DFT results

With r2SCAN meta-GGA, we obtain for CrB-type HfAl in Cmcm a theoretical band gap of 0.00 eV.